Calculated properties

ordered Hf0.5Zr0.5O2 in Pc, Al_Hf–Al_Hf pair, polar orthorhombic phase, Hf and Zr in alternate (001) planes, charge -1, spin 1/2, about C1 symmetry, nucleus: O with 1 Al at 1.86 Å and 1 Zr at 2.22 Å, with the most spin | r²SCAN on HSE06 geometries (remark: this charge is never the stable one) | quadrupole coupling eQVzz/h of ¹⁷O: -11.0 MHz | net spin on the atom (in its Voronoi cell): 0.683 electrons
monoclinic O2Zr, Ga_Zr–Nb_Zr pair, charge -1, spin 1/2, about C1 symmetry, nucleus: O with 1 Nb at 2.00 Å and 2 Zr at 2.10 to 2.14 Å, 2.0 Å from the atom with the most spin | HSE06 hybrid DFT (remark: the sign means little, as η is near 1) | quadrupole coupling eQVzz/h of ¹⁷O: -1.43 MHz | field-gradient asymmetry η: 0.90
hafnon (HfO4Si), Al_Si–Ti_Hf pair, charge +2, spin 3/2, about C1 symmetry, nucleus: O with 1 Si at 1.63 Å, 1 Hf at 2.27 Å and 1 Ti at 2.30 Å, 4.04 Å from the atom with the most spin | r²SCAN on HSE06 geometries | quadrupole coupling eQVzz/h of ¹⁷O: 4.05 MHz | net spin on the atom (in its Voronoi cell): 0.357 electrons
theta-Al2O3, H_i–H_i pair, charge +1, spin 1/2, about C1 symmetry, nucleus: O with 1 H at 1.55 Å and 3 Al at 1.78 to 1.93 Å, 1.55 Å from the atom with the most spin | r²SCAN on HSE06 geometries (remark: this charge is never the stable one) | quadrupole coupling eQVzz/h of ¹⁷O: -0.67 MHz | net spin on the atom (in its Voronoi cell): 0.183 electrons